crystal & symmetry & system & functional & remark & result \\
\hline
ordered Mg$_{0.25}$Zn$_{0.75}$Se & No. 215 & Pd$_{Zn}$, an ordered alloy, in the growth that favours it most, with chemical potentials relative to the elements of -0.17 eV for Pd and -1.09 eV for Zn & r2SCAN with HSE06 band edges & an unsure finite-size correction; not checked against measurements & formation energy with Fermi level at valence band top (charge +3) 1.87 eV \\
HfSiO4 & I41/amd & vanadium (V, which isn't a vacancy) on Hf's site, in the growth that favours it most, with chemical potentials relative to the elements of -4.04 eV for V and -7.79 eV for Hf & r2SCAN with HSE06 band edges & not checked against measurements & formation energy with Fermi level at valence band top (charge +1) 0.11 eV; formation energy with Fermi level at valence band top (charge 0) 1.89 eV; formation energy with Fermi level at valence band top (charge -1) 4.81 eV; formation energy with Fermi level at valence band top (charge -2) 9.96 eV; formation energy with Fermi level in mid gap 1.19 eV \\
Ta3N5 & Cmcm & Se on N's site, on the 8f site with 3 Ta neighbours at a mean 2.01 Å, with chemical potentials relative to the elements of -0.68 eV for Se and -1.02 eV for N & r2SCAN with HSE06 band edges & an unsure finite-size correction; not checked against measurements & formation energy with Fermi level at valence band top (charge +5) -2.77 eV \\
YAG (Y3Al5O12) & Ia-3d & Be on Y's site, in the growth that favours it most, with chemical potentials relative to the elements of -4.85 eV for Be and -8.32 eV for Y & r2SCAN with HSE06 band edges + a polaron self-interaction correction & not checked against measurements & formation energy with Fermi level at valence band top (charge 0) 3.63 eV \\
wurtzite beryllium oxide & No. 186 & Au$_{Be}$, with the pure elements as reservoirs & HSE06 hybrid DFT & not checked against measurements & formation energy with Fermi level at valence band top (charge -3) 30.29 eV \\
quartz-type germanium dioxide & - & Ru$_{Ge}$, with the pure elements as reservoirs & HSE06 hybrid DFT & a hybrid suits this metal reservoir poorly; not checked against measurements & formation energy with Fermi level at valence band top (charge +2) 0.24 eV \\
orthorhombic Sb2Se3 & Pnma & interstitial C, in the growth that favours it most, with chemical potentials relative to the elements of 0 eV for C & r2SCAN+rVV10 with HSE06 band edges & a lower state may be missing; not checked against measurements & formation energy with Fermi level at valence band top (charge -2) 4.59 eV; formation energy with Fermi level in mid gap 3.18 eV \\
indium antimonide & - & Br$_{Sb}$, in the growth that favours it most, with chemical potentials relative to the elements of -1.27 eV for Br and -0.2 eV for Sb & r2SCAN+rVV10 with HSE06 band edges + a hydrogenic model with r2SCAN's band mass & an unsure finite-size correction; not checked against measurements & formation energy with Fermi level at valence band top (charge +1) 0.86 eV; formation energy with Fermi level at valence band top (charge 0) 1.22 eV \\
In4AsP3 & P-43m & interstitial Ag, an ordered alloy, in the growth that favours it most, with chemical potentials relative to the elements of 0 eV for Ag & r2SCAN+rVV10 with HSE06 band edges & a lower state may be missing; not checked against measurements & formation energy with Fermi level at valence band top (charge +1) 0.60 eV; formation energy with Fermi level in mid gap 1.17 eV \\
ordered Mg$_{0.5}$Zn$_{0.5}$O & No. 26 & Cu$_{i}$, an ordered alloy, in the growth that favours it most, with chemical potentials relative to the elements of 0 eV for Cu & r2SCAN with HSE06 band edges & a lower state may be missing; the defect may not keep this charge in a larger cell; an unsure finite-size correction; not checked against measurements & formation energy with Fermi level at valence band top (charge +3) -0.59 eV \\
ordered AlSb$_{0.75}$As$_{0.25}$ & No. 215 & Ca$_{Al}$, an ordered alloy, with the pure elements as reservoirs & HSE06 hybrid DFT & not converged with the cell's size; not checked against measurements & formation energy with Fermi level at valence band top (charge 0) 0.74 eV \\
rhombohedral LaAlO3 & R-3c & B on La's site, in the growth that favours it most, with chemical potentials relative to the elements of -5.25 eV for B and -8.14 eV for La & r2SCAN with HSE06 band edges & not checked against measurements & formation energy with Fermi level at valence band top (charge -1) 8.32 eV; formation energy with Fermi level at valence band top (charge -2) 13.10 eV \\
PZT 50/50 & No. 160 & Re$_{Zr}$, with the pure elements as reservoirs & HSE06 hybrid DFT & a hybrid suits this metal reservoir poorly; not checked against measurements & formation energy with Fermi level at valence band top (charge -1) 10.00 eV; formation energy with Fermi level at valence band top (charge -2) 13.44 eV \\
B-niobium pentoxide & No. 15 & Se$_{O}$, on the 8f site with 2 Nb neighbours at a mean 1.94 Å, in the growth that favours it most, with chemical potentials relative to the elements of -0.12 eV for Se and -2.93 eV for O & r2SCAN with HSE06 band edges & an unsure finite-size correction; not checked against measurements & formation energy with Fermi level at valence band top (charge +6) -12.90 eV \\
ordered Ga$_{0.25}$Al$_{0.75}$P & No. 215 & Fe$_{Ga}$, an ordered alloy, in the growth that favours it most, with chemical potentials relative to the elements of -0.51 eV for Fe and -0.66 eV for Ga & r2SCAN with HSE06 band edges & not converged with the cell's size; not checked against measurements & formation energy with Fermi level at valence band top (charge +1) 1.57 eV \\
ordered Mg$_{0.5}$Zn$_{0.5}$Se & No. 115 & Sr$_{Mg}$, an ordered alloy, in the growth that favours it most, with chemical potentials relative to the elements of -3.08 eV for Sr and -1.29 eV for Mg & r2SCAN+rVV10 with HSE06 band edges & not converged with the cell's size; not checked against measurements & formation energy with Fermi level at valence band top (charge +2) 1.67 eV; formation energy with Fermi level at valence band top (charge 0) 1.50 eV; formation energy with Fermi level in mid gap 1.50 eV \\
ordered Mg$_{0.75}$Cd$_{0.25}$Te & No. 215 & K$_{Cd}$, an ordered alloy, with the pure elements as reservoirs & HSE06 hybrid DFT & not converged with the cell's size; a lower state may be missing; not checked against measurements & formation energy with Fermi level at valence band top (charge 0) 1.26 eV \\
α-AlF3 & R-3c & vanadium (V, which isn't a vacancy) on Al's site, in the growth that favours it most, with chemical potentials relative to the elements of -1.14 eV for V and -3.44 eV for Al & r2SCAN with HSE06 band edges & not checked against measurements & formation energy with Fermi level at valence band top (charge +1) -3.59 eV; formation energy with Fermi level at valence band top (charge 0) 0.23 eV; formation energy with Fermi level at valence band top (charge -1) 7.62 eV \\
cubic ceria & - & Fe$_{i}$, in the growth that favours it most, with chemical potentials relative to the elements of 0 eV for Fe & r2SCAN with HSE06 band edges & a lower state may be missing; not checked against measurements & formation energy with Fermi level at valence band top (charge +4) -5.23 eV; formation energy with Fermi level at valence band top (charge +3) -4.30 eV; formation energy with Fermi level at valence band top (charge +2) -2.89 eV; formation energy with Fermi level at valence band top (charge +1) -0.96 eV; formation energy with Fermi level in mid gap 0.74 eV \\
zinc orthostannate & No. 91 & As$_{Zn}$, on the 4a site with 6 O neighbours at a mean 2.13 Å, in the growth that favours it most, with chemical potentials relative to the elements of 0 eV for As and -1 eV for Zn & r2SCAN with HSE06 band edges & an unsure finite-size correction; not checked against measurements & formation energy with Fermi level at valence band top (charge +3) -5.19 eV; formation energy with Fermi level in mid gap -0.28 eV \\
GeAsSe & Pnna & interstitial O, with the pure elements as reservoirs & HSE06 hybrid DFT & a lower state may be missing; the guest may have taken a host atom's site; not checked against measurements & formation energy with Fermi level at valence band top (charge +2) -1.62 eV \\
ferroelectric lithium niobate & No. 161 & Ar$_{i}$, with the pure elements as reservoirs & HSE06 hybrid DFT & a lower state may be missing; not checked against measurements & formation energy with Fermi level at valence band top (charge +3) -0.80 eV \\
indium nitride & - & Li$_{In}$, with chemical potentials relative to the elements of -0.84 eV for Li and 0 eV for In & r2SCAN with HSE06 band edges & an unsure finite-size correction; not checked against measurements & formation energy with Fermi level at valence band top (charge +2) 2.06 eV; formation energy with Fermi level at valence band top (charge -2) 5.43 eV; formation energy with Fermi level in mid gap 2.74 eV \\
ferroelectric lithium tantalate & No. 161 & Rh$_{Li}$, with the pure elements as reservoirs & HSE06 hybrid DFT & a hybrid suits this metal reservoir poorly; not checked against measurements & formation energy with Fermi level at valence band top (charge 0) 4.78 eV; formation energy with Fermi level at valence band top (charge -2) 14.04 eV \\
InAl3P4 & P-43m & interstitial Na, an ordered alloy, in the growth that favours it most, with chemical potentials relative to the elements of -0.6 eV for Na & r2SCAN with HSE06 band edges & a lower state may be missing; not checked against measurements & formation energy with Fermi level at valence band top (charge +1) 0.19 eV; formation energy with Fermi level in mid gap 1.39 eV \\
2H-molybdenum ditelluride & No. 194 & K$_{Mo}$, in the growth that favours it most, with chemical potentials relative to the elements of -2.11 eV for K and -0.86 eV for Mo & r2SCAN+rVV10 with HSE06 band edges & the defect may not keep this charge in a larger cell; not checked against measurements & formation energy with Fermi level at valence band top (charge +2) 5.41 eV \\
1T-HfS2 & P-3m1 & Ca on Hf's site, with the pure elements as reservoirs & HSE06 hybrid DFT & not converged with the cell's size; a hybrid suits this metal reservoir poorly; not checked against measurements & formation energy with Fermi level at valence band top (charge -1) 4.03 eV \\
ordered Ga$_{0.75}$Al$_{0.25}$P & No. 215 & Bi$_{P}$, an ordered alloy, in the growth that favours it most, with chemical potentials relative to the elements of -0.05 eV for Bi and -1.05 eV for P & r2SCAN with HSE06 band edges & not checked against measurements & formation energy with Fermi level at valence band top (charge 0) 0.99 eV; formation energy with Fermi level in mid gap 0.99 eV \\